Simulation summary

According to HISS, a strontium atom occupying a sodium lattice site (Sr_Na) in cubic NaO3Cl (P213, #198) (1 of 8 replaced) has a calculated largest gap near E_F of 6.514 eV, a calculated ε(lowest unoccupied) − ε(highest occupied) of 0.082 eV, a cell spin magnetic moment of 1 Bohr magnetons and a largest local spin magnetic moment μ_spin of 0.075 Bohr magnetons.
At the DFT (PBEsol) level, tetragonal Cu2SeTe (I-42d, #122) shows a mean atomic volume of 22 Å³ per atom.
According to HSE06 hybrid DFT, a neutral bismuth vacancy (V_Bi) in tetragonal La6AlBi (P4/mmm, #123) (32-atom simulation cell, with respect to the elemental phases) (remark: doubtful: it includes the strain energy of another functional's geometry) has a defect formation enthalpy ΔH_f of 3.9 eV.
According to r2SCAN meta-GGA, triclinic Sn5Ge2Si5 (P1, #1) has an a-axis length of 4.208 Å, a unit cell dimension b of 7.309 Å and a c lattice constant of 11.10 Å.
At the vdW-DF2 level, a fluorine atom occupying an oxygen lattice site (F_O) (2-fold site) in alpha-NaVO3 (1 of 24 replaced) shows a cell spin magnetic moment of 1 Bohr magnetons and a largest local spin magnetic moment μ_spin of 0.801 Bohr magnetons.
At the WC level, the (001) monoclinic RhPt8Al2 surface (C2/m, #12) (17.7 Å thick) (remark: doubtful: it includes the strain energy of another functional's geometry) shows a surface energy σ of 2.2 J m⁻².
According to HSE06 hybrid DFT, a neutral In vacancy in LaInAl (P31m) (27-atom cell, from the pure elements) (remark: doubtful: it includes the strain energy of another functional's geometry) has a defect formation enthalpy ΔH_f of 2.0 eV.
At the SG4 level, a (001) film of LaRuSn (about 10 Å thick (on the ordered crystal's own axes)) shows an average DOS within approximately ±0.2 eV of the Fermi level of 0.468 states/eV per atom.
At the WC level, Nb substituting for Ta (site 4 of 4) in Ta4Cr2C3 (P3m1) (1 in 16) (remark: doubtful: it includes the strain energy of another functional's geometry) shows a substitutional energy of 0.2 eV.
At the PET-OMat-S (machine-learned potential) level, neutral antisite tantalum on the titanium sublattice (Ta_Ti) in triclinic Ta3WTi2C6 (P-1, #2) (24-atom simulation cell, with respect to the elemental phases) shows a defect formation enthalpy ΔH_f of 0.7 eV.
According to DFT (PBEsol), neutral antisite mercury on the selenium sublattice (Hg_Se) (site 5 of 7) in triclinic Cd5Hg2Se7 (P1, #1) (28-atom simulation cell, with respect to the elemental phases) has a defect formation enthalpy ΔH_f of 2.8 eV.
According to r²SCAN+D3(BJ), a nanosheet of orthorhombic TiS5 (Cmcm, #63) (1-layer-thick film) has a cleaving energy of 0.3 J m⁻².